Simulation summary

Compound & Symmetry & Case & Theory & Mean NN distance [angstrom] & Distance between the top and bottom atomic planes of the slab [angstrom] & Minimum interatomic distance [angstrom] \\
\hline
ScNiSi3 & Cmmm & (100) surface, 3.8 Å film & r²SCAN & 2.378 & 2.505 & 2.251 \\